formula  symmetry  theory  result
VMo$_{4}$Ge$_{3}$  #140  r²SCAN  formation energy -0.20 eV per atom
cubic Laves phase LuFe$_{2}$  -  r²SCAN  volume 15.6 Å³ per atom